| compound | space group | system | method | remark | result |
|---|---|---|---|---|---|
| Ga2SiO4F2 | Pnma | - | Boltzmann equation in r²SCAN | - | coherence fraction κC/(κP + κC) at 300 K from r2SCAN BTE calculations 3.91 %; ratio of maximum to minimum directional lattice thermal conductivity at 300 K from the Boltzmann transport equation with the r2SCAN functional 1.14; smallest principal value of the lattice thermal conductivity tensor at 300 K from the Boltzmann transport equation with r²SCAN 11.44 W/(m·K); average relative linewidth ⟨Γ/ω⟩ at 300 K from the r2SCAN phonon Boltzmann equation 1.32 %; mean phonon thermal conductivity at 300 K calculated with the r2SCAN functional 12.23 W/(m·K) |
| Mo2GaLiO8 | #2 | temperature: 300 | Boltzmann equation in PET-MAD, on a structure that the potential relaxed and DFT didn't | - | relative weight of the Wigner coherence term in κ_lat at 300 K (BTE with an ML interatomic potential) 29.82 %; fraction of the scattering of heat-carrying phonons arising from four-phonon (4ph) processes at 300 K in a Boltzmann transport calculation with a machine learning interatomic potential (MLIP) 13.2 %; κ-weighted median phonon MFP (MLIP, BTE, 300 K) 8.5 nm; phonon thermal conductivity along a at 300 K from the BTE with MLIP force constants 1.82 W/(m·K); MLIP-BTE κl ∥ b at 300 K 1.67 W/(m·K); lattice thermal conductivity along the c axis at 300 K (BTE, MLIP) 1.65 W/(m·K) |
| MnMg3Te4 | #121 | - | r²SCAN, with HSE06's ε∞ | - | low-frequency dielectric constant 7.5 |
| TlYS2 | R-3m | - | G0W0 from r²SCAN (with r²SCAN's spin-orbit coupling added) | - | calculated G0W0+SOC direct band gap 3.81 eV; calculated G0W0+SOC direct–fundamental gap difference 1.40 eV |
| Sn7Ti3O20 | #65 | - | DD-r²SCANH with spin-orbit coupling | - | calculated band gap Eg 4.41 eV |
| Be2MgTe3 | #36 | - | r²SCAN+rVV10 | - | magnetic moment 0.00 μB/atom |
| WZnBa2O6 | #225 | - | r2SCAN | - | ρ_calc 7.67 g/cm³; formation energy ΔEcp relative to the most competing phases -17 meV atom⁻¹; cohesive energy 5.76 eV/atom |
| VCa2O4 | #139 | - | r2SCAN | the magnetic order is undecided | magnetic moment 0.14 μB/atom |
| Sc2SiS | #141 | temperature: 300, mass of: S, mass: 80.0 | Boltzmann equation in the hybrid HSE06, with S's mass set to 80 | without scattering by electrons; metallic, and in good metals electrons carry most of the heat; the lattice part leaves out scattering by electrons, so may be too high | κL along b at 300 K (BTE, HSE06, one element's mass modified) 25.45 W/(m·K); κph parallel to c at 300 K from the Peierls–Boltzmann equation at the HSE06 level, with one element assigned a different mass 16.85 W/(m·K) |
| BaRb2O2 | #14 | - | r2SCAN | - | E_form -1.72 eV/atom |
| Nb2CsS4 | #58 | - | r²SCAN+rVV10 | - | E_form -1.43 eV/atom |
| NdCaNaF6 | #143 | (01-11) slab | r2SCAN | - | E_surf 0.73 J m-2 |